Calculated properties

According to DFT (r2SCAN), Ge₇Si in P3m1 has a lattice constant a of 3.981 Å and a lattice parameter c of 13.06 Å.

In experiments on Na0.5K0.5NbO3 (alloy, Amm2), the density is 4.46 g/cm³ (ceramic, hot pressed, 98.9% dense). At the DFT-PBEsol level, KNaNb2O6 in P4/mmm shows a ρ of 4.580 g/cm^3, a nearest-neighbor distance averaged over all atoms of 2.146 Å, a lattice constant a of 5.608 Å, a lattice parameter c of 3.964 Å, an average bond length from Na to its 8 closest atoms of 2.793 Å and an average bond length from K to its 8 closest atoms of 2.809 Å.